DFT results

compound & space group & theory & result \\
\hline
calcite-type strontium carbonate & - & r2SCAN & O-site V$_{zz}$ 12.1 ×10²¹ V/m²; quadrupole asymmetry parameter for oxygen 0.98; modulus of the oxygen nuclear quadrupole coupling e²Qq/h 7.51 MHz; highest O NQR frequency 1.99 MHz \\
Cu$_{2}$Y$_{2}$B$_{2}$CN & P4mm & r2SCAN & N-site V$_{zz}$ -2.66 ×10²¹ V/m²; quadrupole asymmetry parameter for nitrogen 0.00; modulus of the nitrogen nuclear quadrupole coupling e²Qq/h 1.31 MHz; highest N NQR frequency 0.984 MHz \\
Cr2PaMoO8 & C2 & r²SCAN+U & Mo-site V$_{zz}$ -12.0 ×10²¹ V/m²; quadrupole asymmetry parameter for molybdenum 0.77; modulus of the molybdenum nuclear quadrupole coupling e²Qq/h 6.41 MHz; highest Mo NQR frequency 1.76 MHz \\
LaNi5Si2 & Immm & r2SCAN & La-site V$_{zz}$ 5.08 ×10²¹ V/m²; quadrupole asymmetry parameter for lanthanum 0.20; modulus of the lanthanum nuclear quadrupole coupling e²Qq/h 25.3 MHz; highest La NQR frequency 5.41 MHz; Si-site V$_{zz}$ 1.74 ×10²¹ V/m²; quadrupole asymmetry parameter for silicon 0.55 \\
ZnFe(PO4)2 & P21/m & r²SCAN+U & Zn-site V$_{zz}$ 4.76 ×10²¹ V/m²; quadrupole asymmetry parameter for zinc 0.91; modulus of the zinc nuclear quadrupole coupling e²Qq/h 14.1 MHz; highest Zn NQR frequency 3.77 MHz; Fe-site V$_{zz}$ 5.40 ×10²¹ V/m²; quadrupole asymmetry parameter for iron 0.59 \\
RhTi$_{4}$C$_{2}$Se & P$\bar{6}$m2 & r2SCAN & Rh-site V$_{zz}$ 15.5 ×10²¹ V/m²; quadrupole asymmetry parameter for rhodium 0.00; C-site V$_{zz}$ 0.24 ×10²¹ V/m²; quadrupole asymmetry parameter for carbon 0.00; Se-site V$_{zz}$ 6.70 ×10²¹ V/m²; quadrupole asymmetry parameter for selenium 0.00 \\
C$_{16}$H$_{16}$CdO$_{10}$S & C2 & r²SCAN+rVV10 & Cd-site V$_{zz}$ 8.60 ×10²¹ V/m²; quadrupole asymmetry parameter for cadmium 0.13; S-site V$_{zz}$ -0.75 ×10²¹ V/m²; quadrupole asymmetry parameter for sulfur 0.86; modulus of the sulfur nuclear quadrupole coupling e²Qq/h 1.25 MHz; highest S NQR frequency 0.700 MHz \\
YZr2N3 & I4/mmm & r2SCAN & Y-site V$_{zz}$ 5.50 ×10²¹ V/m²; quadrupole asymmetry parameter for yttrium 0.00; Zr-site V$_{zz}$ -3.85 ×10²¹ V/m²; quadrupole asymmetry parameter for zirconium 0.00; modulus of the zirconium nuclear quadrupole coupling e²Qq/h 16.4 MHz; highest Zr NQR frequency 4.91 MHz \\